At the PBEsol on HSE06 geometries level, an N dangling bond (backed by two Si and one Ga) (charge -1; 1.1 Å into the amorphous Si3N4 from the interface at the metal face (0001) of Al0.25Ga0.75N; nearest its centre are N at 0.0 Å, Si at 1.7 Å and Si at 1.7 Å) in a stack of Si3N4 on the polar faces of Al0.25Ga0.75N (remark: atoms' shifts narrowly missed their lab check; one small model of the interface) shows an initial-state ΔBE(N 1s) due to the defect (single atom, highest ΔBE of 3 site types 2.8 Å from defect center) of -0.55 eV, a defect-induced initial-state N 1s binding-energy shift for one atom 2.9 Å from the defect center (lower-valued of 2 site types at that distance) of -0.59 eV, a defect-induced ΔE_B(N 1s) (initial state, averaged over 2 atoms 2.9 Å from the defect center, higher of 2 distinct values there) of -0.53 eV, an initial-state contribution to the defect-induced N 1s binding-energy shift of an atom 3.0 Å from the defect's center of -0.45 eV, an initial-state contribution to the defect-induced Si 2p binding-energy shift of an atom 3.1 Å from the defect's center of -0.58 eV and an initial-state contribution to the defect-induced N 1s binding-energy shift of an atom 3.1 Å from the defect's center of -0.46 eV.
At the PBEsol on HSE06 geometries level, a Si dangling bond (backed by three N) with Sb in place of the Si (charge +1; spin moment 1 μB; 6.7 Å into the amorphous Si3N4 from the interface; nearest its centre are Sb at 0.0 Å, N at 2.0 Å and N at 2.0 Å) in a stack of SiO2 on Si3N4 (remark: atoms' shifts narrowly missed their lab check; one small model of the interface) shows a mean initial-state N 1s core-electron binding energy shift (ΔCEBE) induced by the defect on 2 atoms lying 2.0 Å from its centre of 0.77 eV, an initial-state contribution to the defect-induced N 1s binding-energy shift of an atom 2.1 Å from the defect's center of 0.63 eV, an initial-state contribution to the defect-induced N 1s binding-energy shift of an atom 2.5 Å from the defect's center of 1.68 eV, an initial-state contribution to the defect-induced N 1s binding-energy shift of an atom 2.6 Å from the defect's center of 1.05 eV, an initial-state contribution to the defect-induced Si 2p binding-energy shift of an atom 2.8 Å from the defect's center of 0.45 eV and an initial-state contribution to the defect-induced Si 2p binding-energy shift of an atom 2.9 Å from the defect's center of 0.63 eV.